{"formula": "HfO2-on-silicon system with (001) substrate orientation", "case": "added P atom (bonded to 1 O at 1.66 Å and 2 Si at 2.32 to 2.33 Å; 0.4 Å into the Si from the interface) at a Si dangling bond (backed by two Si and one O) with P in place of the Si (charge 0; 0.4 Å into the Si from the interface) in a stack", "xc": "HSE06 ΔSCF", "remark": "atoms' shifts narrowly missed their lab check; one small model of the interface", "P 2p3/2 peak position in binding energy (zero at the Si VBM, one-point experimental calibration) [eV]": 129.76}
{"formula": "clean InP(110)", "case": "surface P atom (bonded to H and 3 In; 0.4 Å below the adsorbate-free surface's top heavy atom) beside the adsorbed product of the step H2O → OH* + H* (H2O dissociates at a bond to H), coverage 0.68 per nm²", "xc": "PBEsol ΔSCF on r2SCAN+rVV10 geometries", "remark": "its lab check passed, but had no case like this; the product may have lower forms", "P 2p3/2 BE (vs. E_vac of the adsorbate-free surface, one-point calibration to experiment) [eV]": 134.12, "EB(P 2p3/2) − EB(substrate P 2p3/2) [eV]": 0.61}